Calculated properties

Task: estimate the r2SCAN result for a (100)-oriented MoNi₈ surface (space group I4/mmm) (11.2-Å-thick slab) (remark: doubtful: it includes the strain energy of another functional's geometry).
Answer: surface energy σ 2.61 J m⁻²

Task: estimate the PBEsol+D3(BJ) result for a (100)-oriented SrCa₂Zn₂ surface (space group Cmmm) (4.4-Å-thick slab) (remark: doubtful: it includes the strain energy of another functional's geometry).
Answer: surface energy σ 0.81 J m⁻²

Task: estimate the WC result for the (100) surface of VWMoGe6 (space group Fmm2) (7.0 Å film) (remark: doubtful: it includes the strain energy of another functional's geometry).
Answer: surface energy σ 1.85 J m⁻²

Task: estimate the r²SCAN+D3(BJ)-ATM result for a (112̄0)-oriented MgYPt₄Al₂ surface (space group R3̄m) (10.7-Å-thick slab) (remark: doubtful: it includes the strain energy of another functional's geometry).
Answer: surface energy σ 1.68 J m⁻²

Task: estimate the HSE06 result for a (010)-oriented Y₄CoPd surface (space group C2/c) (13.1-Å-thick slab) (remark: doubtful: it includes the strain energy of another functional's geometry).
Answer: surface energy σ 0.82 J m⁻²

Q: What does PET-MAD-S 1.6 (machine-learned potential) give for a (110)-oriented ordered TlBr₀.₈I₀.₂ surface (space group I4/mmm) (6.6-Å-thick slab)?
A: The surface energy σ is 0.07 J m⁻².

Task: estimate the r2SCAN result for a (100)-oriented LaPd₂Sb₂ surface (space group P4/nmm) (4.6-Å-thick slab).
Answer: surface energy σ 0.70 J m⁻²

Q: What does r2SCAN give for the (11-20) surface of VMo2CrN4 (space group P-6m2) (6.9 Å film)?
A: The surface energy σ is 2.82 J m⁻².

Task: estimate the PET-OMat-S (machine-learned potential) result for the (110) surface of Mg3Sc4Rh (space group P4/mmm) (9.2 Å film).
Answer: surface energy σ 1.01 J m⁻²

Q: What does HSE06 give for a (112̄0)-oriented Ge₃SeTe₂ surface (space group P3m1) (6.1-Å-thick slab) (remark: doubtful: it includes the strain energy of another functional's geometry)?
A: The surface energy σ is 0.33 J m⁻².

Q: What does SevenNet-0 (machine-learned potential) give for a (001)-oriented Mn₆Co₅Pt surface (space group Immm) (18.2-Å-thick slab)?
A: The surface energy σ is 1.42 J m⁻².

Q: What does LDA give for a (100)-oriented Au₄Ag₅ surface (space group I4/mmm) (8.6-Å-thick slab) (remark: doubtful: it includes the strain energy of another functional's geometry)?
A: The surface energy σ is 1.52 J m⁻².

Q: What does PBEsol+U+D3 give for the (100) surface of RbCuO2 (space group C2/c) (15.9 Å film) (remark: doubtful: it includes the strain energy of another functional's geometry)?
A: The surface energy σ is 0.70 J m⁻².

Task: estimate the r²SCAN+rVV10 result for a (101̄0)-oriented Ti₃Cu₄Ge₂ surface (space group P6̄2m) (10.6-Å-thick slab) (remark: doubtful: it includes the strain energy of another functional's geometry).
Answer: surface energy σ 2.28 J m⁻²

Task: estimate the r2SCAN result for the (010) surface of V9Ir (space group C2/m) (8.4 Å film).
Answer: surface energy σ 2.83 J m⁻²

Task: estimate the r²SCAN+D4 result for a (100)-oriented CdHg₂Zn₂Te₅ surface (space group C2) (20.0-Å-thick slab).
Answer: surface energy σ 0.52 J m⁻²

Q: What does LDA give for a (001)-oriented CeTiGe surface (space group P4/nmm) (15.5-Å-thick slab) (remark: doubtful: it includes the strain energy of another functional's geometry)?
A: The surface energy σ is 0.88 J m⁻².

Task: estimate the HSE06 result for a (001)-oriented Sc₅SnBi₄ surface (space group I4/m) (8.9-Å-thick slab) (remark: doubtful: it includes the strain energy of another functional's geometry).
Answer: surface energy σ 0.59 J m⁻²

Q: What does WC give for a (100)-oriented Sc₂Pt₅Zn surface (space group Pbam) (11.1-Å-thick slab) (remark: doubtful: it includes the strain energy of another functional's geometry)?
A: The surface energy σ is 2.35 J m⁻².

Task: estimate the r2SCAN result for a (100)-oriented Ba₂Y₂Ge₂O surface (space group I4/mmm) (9.3-Å-thick slab).
Answer: surface energy σ 0.95 J m⁻²

Q: What does HSE06 give for a (100)-oriented Nb₃MoCN₂ surface (space group Immm) (4.4-Å-thick slab) (remark: doubtful: it includes the strain energy of another functional's geometry)?
A: The surface energy σ is 1.67 J m⁻².

Q: What does r²SCAN+SOC give for a (101̄0)-oriented HfRhGe surface (space group P6̄2m) (11.3-Å-thick slab) (remark: doubtful: it includes the strain energy of another functional's geometry)?
A: The surface energy σ is 2.39 J m⁻².

Q: What does r²SCAN+SOC give for a (010)-oriented Mg₂Cd₃Se₂Te₃ surface (space group Cm) (4.5-Å-thick slab) (remark: doubtful: it includes the strain energy of another functional's geometry)?
A: The surface energy σ is 0.30 J m⁻².

Task: estimate the SevenNet-0 (machine-learned potential) result for the (100) surface of Au2Ag2SnBi (space group I4mm) (6.2 Å film).
Answer: surface energy σ 0.51 J m⁻²